Computed values

Task: estimate the PBE0 result for the carbon–phosphorus complex (CN–PSi) in Si2N2O (space group #36).
Answer: transition level above valence band (+1/0) 1.81 eV and transition level above valence band (0/-2) 6.06 eV

Q: What does r²SCAN+rVV10 with HSE06 band edges give for the boron interstitial (B_i) in InP (remark: further charges may be stable)?
A: The unpaired electrons (charge +3) is 0.00, the unpaired electrons (charge +2) is 1, the unpaired electrons (charge +1) is 0.00 and the unpaired electrons (charge 0) is 1.

Q: What does r2SCAN meta-GGA give for a dilute solid solution of phosphorus in PtGe2 (space group #58) (remark: it replaces Ge; with a chemical potential of 0.0 eV for the replaced atom)?
A: The heat of solution from its element is -0.31 eV.

Q: What does r2SCAN meta-GGA give for the (111) face of CsCl-type PdBe (half a layer of Pd termination above Be)?
A: The work function is 4.69 eV.

Q: What does HSE06 hybrid DFT give for the (010) face of CrP3O9 (space group #14) (O termination above PO, from the bulk band edges)?
A: The electron affinity is 4.20 eV.

Q: What does r²SCAN with HSE06 band edges give for nickel incorporated on the aluminum sublattice (NiAl) in Al5C3N (space group #194) (4f site at (1/3, 2/3, 0.05))?
A: The transition level above valence band (-2/-3) is 2.15 eV and the transition level below conduction band (-2/-3) is 0.17 eV.

Q: What does r2SCAN meta-GGA give for the (10-10) face of SrBi2O6 (space group #162) (half a layer of SrO2 termination above Bi)?
A: The surface energy is 1.09 J/m².

Task: estimate the r2SCAN meta-GGA result for the (11-1) face of quadruple perovskite BiMn7O12 (space group #8) (2 O termination above Mn4O2).
Answer: work function 5.23 eV

Q: What does r2SCAN meta-GGA give for the (101) face of TlCu4S3 (space group #123) (half a layer of Tl termination above Cu)?
A: The outer atoms move out from slab middle (Tl) is -0.07 Å.

Q: What does r²SCAN+rVV10 give for the (001) face of Zn2Sn2SbP3 (space group #5) (half a layer of Sb termination above Zn, from the bulk band edges)?
A: The ionization energy is 4.59 eV.

Task: estimate the r2SCAN meta-GGA result for the (001) face of ZnWO4 (space group #14) (O termination above O and ZnW, from the bulk band edges).
Answer: ionization energy 7.42 eV

Q: What does PBE0 give for the tantalum–nitrogen complex (Ta_Hf–N_i) in baddeleyite-type HfO2 (remark: Ta_Hf–N_i can rearrange into a lower defect; N_i(-3) can rearrange into a lower defect; the host may rearrange around N_i(-3); N_i can rearrange into a lower defect)?
A: The binding energy (positive if they attract) (Ta_Hf(0) + N_i(-3) → Ta_Hf–N_i(-3)) is 0.36 eV and the binding energy (positive if they attract) (Ta_Hf(-1) + N_i(-3) → Ta_Hf–N_i(-4)) is -0.12 eV.

Q: What does r²SCAN with HSE06 band edges give for Cr on Cu's site in SrCuSeF (space group P4/nmm)?
A: The unpaired electrons (charge +1) is 4 and the unpaired electrons (charge 0) is 5.

Q: What does HSE06 hybrid DFT give for nitrogen incorporated on the oxygen sublattice (NO) in cubic Sc2O3 (remark: further charges may be stable)?
A: The transition level above valence band (0/-1) is 2.21 eV and the transition level below conduction band (0/-1) is 3.50 eV.

Task: estimate the HSE06 hybrid DFT result for a missing mercury atom (VHg) in HgCdTe2 (space group #115).
Answer: transition level above valence band (0/-2) 0.40 eV and transition level below conduction band (0/-2) 0.32 eV

Task: estimate the RPA+ on HSE06's orbitals result for copper hopping between interstitial positions in orthorhombic YF3 (+2 charge state, unpaired electrons: 1) (remark: this method missed its lab check).
Answer: migration barrier (along [0 1 0]) 1.82 eV